CuInP2S6-type AgAlP2Se6 monolayer, relaxed from a polar start, dipole up / DFT-LDA (remark: not checked against measurements; it has no polar well) / in-plane lattice parameter a: 6.242 Å / thickness t between the top and bottom planes of atoms: 3.37 Å / out-of-plane electrostatic potential difference Δφ, vacuum above minus below: 0.000 V
a bilayer of GaSe-type GaInS2 (S-Ga-In-S from the bottom) on SnSe2 sliding from AbC AbbA to AbC BccB stacking, sites lettered from the bottom, anions in capitals, strained to a common lattice / optB86b-vdW (remark: not checked against measurements) / in-plane lattice parameter a: 3.774 Å / change in the electrostatic potential jump, upper minus lower vacuum: 10.9 mV / switchable P_2D (half the absolute change in vertical dipole per area): 0.048 pC/m
bilayer of SnSSe (S-Sn-Se from the bottom) sliding from AbC AbC to AbC BcA stacking, stacking listed bottom to top, anions in uppercase / DFT-LDA (remark: not checked against measurements) / in-plane lattice constant held at the single-layer value: 3.696 Å / change in the electrostatic potential jump, upper minus lower vacuum: 97.3 mV / switchable P_2D (half the absolute change in vertical dipole per area): 0.431 pC/m / Eb for sliding from AbC AbC stacking: 41.26 meV per unit cell / interlayer sliding barrier per area (AbC AbC start): 3.488 meV Å⁻² / sliding barrier relative to AbC BcA stacking: 6.23 meV per unit cell
parallel bilayer of CdI2-type ZnBr2 on ZrSe2 sliding from AbC AbC to AbC BcA stacking, stacking listed bottom to top, anions in uppercase, layers strained to a common in-plane lattice constant / optB86b-vdW (remark: not checked against measurements) / in-plane lattice parameter a: 3.751 Å / change in the electrostatic potential jump, upper minus lower vacuum: -53.7 mV / switchable P_2D (half the absolute change in vertical dipole per area): 0.238 pC/m
parallel bilayer of GaSe-type AlSe on SnS2 sliding from AbC AbbA to AbC BccB stacking, stacking listed bottom to top, anions in uppercase, layers strained to a common in-plane lattice constant / DFT-LDA (remark: not checked against measurements) / in-plane lattice parameter a: 3.657 Å / change in the electrostatic potential jump, upper minus lower vacuum: -24.9 mV / switchable P_2D (half the absolute change in vertical dipole per area): 0.110 pC/m / ΔEs per unit cell, starting from AbC AbbA stacking: 17.17 meV per unit cell / interlayer sliding barrier per unit area leaving AbC AbbA stacking: 1.482 meV Å⁻² / ΔE_slide out of AbC BccB stacking: 16.09 meV per unit cell
a 5-layer stack of InSe in AbbA BccB CaaC AbbA CaaC stacking, sites lettered from the bottom, anions in capitals / r2SCAN+rVV10 / in-plane lattice constant held at the single-layer value: 4.005 Å
4-layer GaS with AbbA BccB CbbC BccB stacking, stacking listed bottom to top, anions in uppercase / r2SCAN+rVV10 / in-plane lattice constant held at the single-layer value: 3.576 Å
bilayer α-In2Se3-type Al2Te3 with neither fourfold side at the interface, sliding from AbBcA BaCcB to AbBcA CbAaC stacking, stacking listed bottom to top, anions in uppercase / DFT-LDA (remark: not checked against measurements) / in-plane lattice constant held at the single-layer value: 4.035 Å / change in the electrostatic potential jump, upper minus lower vacuum: -129.5 mV / switchable P_2D (half the absolute change in vertical dipole per area): 0.573 pC/m / peak shear stress between the layers: 346 MPa / 2D elastic coefficient C11 for an individual layer: 80.4 N/m / 2D elastic coefficient C12 for an individual layer: 27.4 N/m